Simulation summary

crystal  symmetry  functional  calculated Eg,dir^TASK − Eg,fund^TASK [eV]
SrCa2P2  P-3m1  TASK  0.30
Ag2CdSiSeS3  Pmn2_1  TASK  0.00
AgGaGeO4  R3c  TASK  0.00
LiSiB  P6_3mc  TASK  0.79
Ba3Ga3NbSi2O14  P321  TASK  0.05
ZnInAsS  R3m  TASK  0.00
MgCdZn2S4  Pc  TASK  0.00
Na2ZnGeO4  Pc  TASK  0.10
CsZnBr3  C2/m  TASK  0.00
Ba3SiBr2  Immm  TASK  0.12